Computed values

When p-type conduction in orthorhombic Bi2O3 in Pbcn is calculated with r²SCAN + SOC, the Seebeck coefficient at 300 K (doping 1e+18 per cm³) is 638 μV/K, the Seebeck coefficient at 300 K (doping 1e+19 per cm³) is 440 μV/K, the Seebeck coefficient at 300 K (doping 1e+20 per cm³) is 248 μV/K and the Seebeck coefficient at 300 K (doping 1e+21 per cm³) is 81 μV/K. We ran r²SCAN + SOC on electrons as charge carriers in monoclinic Y2ScIn3Se6 in C2/m (remark: The undoped crystal's own electrons and holes change the coefficient by 10 μV/K or more up to 10¹⁸ per cm³ at 600 K and up to 10¹⁹ at 900 K, and the second set's often at heavier doping and lower temperature too. Those values, of which some even have their sign reversed, hang on the gap, and on giving electrons and holes the same relaxation time. r2SCAN usually makes a gap too narrow. HSE06 gives these bands a gap of 0.95 eV) and found that its highest power factor over relaxation time (300 K) is 25 ×10¹⁰ W/(m K² s), its highest power factor over relaxation time (600 K) is 41 ×10¹⁰ W/(m K² s) and its highest power factor over relaxation time (900 K) is 53 ×10¹⁰ W/(m K² s). When calcite-type ScBO3 is calculated with r2SCAN meta-GGA, the compliances at 0 K (S11 + S12) is 2.77 1/TPa, the compliances at 0 K (S13) is -1.44 1/TPa and the compliances at 0 K (S33) is 6.26 1/TPa. When hexagonal Tb5NiPb3 in P63/mcm is calculated with r2SCAN meta-GGA, the percent change of axes for 1 percent of volume (a) is 0.24 and the percent change of axes for 1 percent of volume (c) is 0.51.